DFT results

crystal  space group  system  method  remark  principal ²⁷Al hyperfine coupling of smallest magnitude [MHz]  intermediate-magnitude principal component of A(²⁷Al) [MHz]  largest-magnitude principal component of A(²⁷Al) [MHz]
wurtzite AlN  P63mc  Ti on Al's site next to interstitial H, charge -2, spin 1, about Cs symmetry, nucleus: Al with 4 N at 1.82 to 1.91 Å, 3.07 Å from the atom with the most spin, mean of 2 alike  HSE06 hybrid DFT  the isotropic part lacks core polarization  9.84  10.6  12.0